DFT results

Pt$_{2}$RuCoLa$_{8}$ in P2/m, No. 10 | r²SCAN | mean Bader effective charge Q$_{B}$ of La 1.04 e | mean Bader effective charge Q$_{B}$ of Co -1.86 e | mean Bader effective charge Q$_{B}$ of Ru -2.14 e | mean Bader effective charge Q$_{B}$ of Pt -2.15 e
In$_{2}$K$_{3}$As$_{3}$ in Cmce, No. 64 | r2SCAN+rVV10 | mean Bader effective charge Q$_{B}$ of K 0.77 e | mean Bader effective charge Q$_{B}$ of In 0.66 e | mean Bader effective charge Q$_{B}$ of As -1.21 e